First-principles data

According to r²SCAN, the Ca-Ir-In-Al compound Ca₂Ir₂InAl₃ (Cm, No. 8) has a shear modulus of 38.4 GPa, a Young's modulus of 95.9 GPa, a Poisson ratio of 0.25, a density of 6.66 g/cm³, a hydrostatic bulk modulus of 60.6 GPa and a universal anisotropy index of 0.82.

According to r²SCAN, La₂Ni₃PdP₄ (lanthanum nickel palladium phosphide) (P4̄m2, No. 115) has a shear modulus of 68.4 GPa, a Young's modulus of 176 GPa, a Poisson ratio of 0.29, a density of 7.08 g/cm³, a hydrostatic bulk modulus of 137 GPa and a universal anisotropy index of 0.22.

At the r²SCAN level, the Zr-Au compound ZrAu (P4/nmm, No. 129) shows a shear modulus of 60.4 GPa, a Young's modulus of 158 GPa, a Poisson ratio of 0.31, a density of 12 g/cm³, a hydrostatic bulk modulus of 137 GPa and a universal anisotropy index of 0.43.

According to r²SCAN, AuV₄GeC₂ (P6̄m2, No. 187) has a shear modulus of 87.6 GPa, a Young's modulus of 229 GPa, a Poisson ratio of 0.31, a density of 8.55 g/cm³, a hydrostatic bulk modulus of 201 GPa and a universal anisotropy index of 0.02.

According to r²SCAN, Ni2PtSi (Fmmm) has a shear modulus of 81.2 GPa, a Young's modulus of 218 GPa, a Poisson ratio of 0.34, a density of 11.9 g/cm³, a hydrostatic bulk modulus of 229 GPa and a universal anisotropy index of 0.33.

According to r²SCAN, the Mg-Au-Ga compound MgAuGa₂ (Cmcm, No. 63) has a shear modulus of 28.1 GPa, a Young's modulus of 76.0 GPa, a Poisson ratio of 0.35, a density of 8.36 g/cm³, a hydrostatic bulk modulus of 85.4 GPa and a universal anisotropy index of 2.4.

At the r²SCAN+rVV10 level, Y₂CBr₂ (R3̄m, No. 166) shows a shear modulus of 24.6 GPa, a Young's modulus of 61.3 GPa, a Poisson ratio of 0.25, a density of 4.92 g/cm³, a hydrostatic bulk modulus of 33.8 GPa and a universal anisotropy index of 4.1.

According to r²SCAN, the Mg-Zn-Ga compound MgZnGa (C2/m, No. 12) has a shear modulus of 22.1 GPa, a Young's modulus of 59.6 GPa, a Poisson ratio of 0.35, a density of 5.05 g/cm³, a hydrostatic bulk modulus of 63.9 GPa and a universal anisotropy index of 1.4.

According to r²SCAN, the Y-Zr compound YZr₅ (Amm2, No. 38) has a shear modulus of 43.2 GPa, a Young's modulus of 110 GPa, a Poisson ratio of 0.28, a density of 6.11 g/cm³, a hydrostatic bulk modulus of 81.8 GPa and a universal anisotropy index of 0.10.

According to r²SCAN+rVV10, InGeAsS (P3m1, No. 156) has a shear modulus of 20.5 GPa, a Young's modulus of 50.8 GPa, a Poisson ratio of 0.24, a density of 4.84 g/cm³, a hydrostatic bulk modulus of 25.3 GPa and a universal anisotropy index of 3.4.

According to r²SCAN, the Rh-Zn-Al compound Rh₂ZnAl (P4/mmm, No. 123) has a shear modulus of 105 GPa, a Young's modulus of 270 GPa, a Poisson ratio of 0.28, a density of 9.37 g/cm³, a hydrostatic bulk modulus of 207 GPa and a universal anisotropy index of 0.10.

At the r²SCAN level, the Mn-Ni-Zn compound MnNi₆Zn (P6̄m2, No. 187) shows a shear modulus of 78.2 GPa, a Young's modulus of 206 GPa, a Poisson ratio of 0.31, a density of 8.80 g/cm³, a hydrostatic bulk modulus of 185 GPa and a universal anisotropy index of 0.31.